First-principles data

trigonal Al4Ga2P5As (space group P3m1)
functional: r2SCAN+D3(BJ)
static k value: 10.2

KRbH2F4 (space group I422)
functional: LDA
static k value: 5.9

triclinic ordered AgCd0.5Zn1.5Al0.5Ga0.5S4 (space group P1)
functional: r2SCAN
static k value: 8.5

LiLa2CuO2S2 (space group P-4m2)
functional: PBEsol
static k value: 19.1

triclinic ordered In1.25Ga0.25Al0.5O3 (space group P1)
functional: r2SCAN
static k value: 11.5

trigonal ordered InSi0.5Ge0.5O3 (space group P31m)
functional: r2SCAN
static k value: 8.1

monoclinic ordered CoPSe0.5S0.5 (space group P21)
functional: r2SCAN
static k value: 22.0

CsAlSeS (space group Ama2), -0.5% uniaxial strain along [001]
functional: r2SCAN
static k value: 6.7

tetragonal KBSiS4 (space group I-4)
functional: PBEsol
static k value: 7.5

rhombohedral SbScO3 (space group R3m)
functional: PBEsol
static k value: 13.0

K2Na2SSe (space group P4mm)
functional: r2SCAN
static k value: 8.1

tetragonal InBa2O3Br (space group P4/nmm), (001) plane strained biaxially by +2%, remaining dimensions unchanged
functional: r2SCAN
static k value: 28.2